Computed values

- indium aluminum antimonide InAl<sub>2</sub>Sb<sub>3</sub> [P3m1, No. 156], (11-20) surface plane, 4.4-Å-thick slab: r2SCAN surface formation energy 0.46 J/m2
- InGa2Sb3 [Imm2], (010) surface, 13.5 Å film: PBE+D3(BJ) (remark: doubtful: it includes the strain energy of another functional's geometry) surface formation energy 0.61 J/m2
- anhydrite (CaSO<sub>4</sub>), (100) surface plane, 10.5-Å-thick slab: r2SCAN surface formation energy 0.35 J/m2
- Mg4TeSe3 [R3m], (11-20) surface, 6.5 Å film: PET-OMAD-S (machine-learned potential) surface formation energy 0.44 J/m2
- Rb4HCl3 [P4/mmm], (110) surface, 16.1 Å film: PBEsol surface formation energy 0.10 J/m2
- Heusler Ru<sub>2</sub>AlTi [Fm-3m, No. 225], (110) surface plane, 8.5-Å-thick slab: PBE (remark: doubtful: it includes the strain energy of another functional's geometry) surface formation energy 2.27 J/m2
- Co-Ni-Al compound Co<sub>2</sub>NiAl [I4/mmm, No. 139], (100) surface plane, 7.1-Å-thick slab: SevenNet-0 (machine-learned potential) surface formation energy 2.10 J/m2
- monoclinic ZrO<sub>2</sub>, (010) surface plane, 10.4-Å-thick slab: rigid-ion Morse (force field) surface formation energy 3.88 J/m2 [observed: ZrO2 (monoclinic, P21/c): mean surface energy = 1.9 J/m² (surface enthalpy, derived from experimental data)]
- tin sulfide SnS<sub>2</sub> [Fd-3m, No. 227], (001) surface plane, 7.8-Å-thick slab: PET-MAD-S 1.6 (machine-learned potential) surface formation energy 0.41 J/m2
- TaAs [I41md], (100) surface, 3.4 Å film: PET-OMAD-S (machine-learned potential) surface formation energy 1.97 J/m2
- magnesium zinc oxide MgZnO<sub>2</sub> [P3m1, No. 156], (11-20) surface plane, 8.2-Å-thick slab: SevenNet-0 (machine-learned potential) surface formation energy 1.13 J/m2
- YCoO3 [R-3c], (11-20) surface, 5.3 Å film: PBE (remark: doubtful: it includes the strain energy of another functional's geometry) surface formation energy 1.06 J/m2
- Ta-W-Ru compound Ta<sub>2</sub>WRu [P4/mmm, No. 123], (110) surface plane, 11.2-Å-thick slab: r2SCAN+SOC (remark: doubtful: it includes the strain energy of another functional's geometry) surface formation energy 3.05 J/m2
- hafnium zirconium oxide HfZr<sub>3</sub>O<sub>8</sub> [Immm, No. 71], (001) surface plane, 10.4-Å-thick slab: r2SCAN surface formation energy 1.25 J/m2
- Zn2BVAs4 [I-4], (100) surface, 13.4 Å film: PW91 (remark: doubtful: it includes the strain energy of another functional's geometry) surface formation energy 0.98 J/m2
- tantalum arsenide TaAs<sub>2</sub> [C2/m, No. 12], (100) surface plane, 16.2-Å-thick slab: PET-OMat-S (machine-learned potential) surface formation energy 1.23 J/m2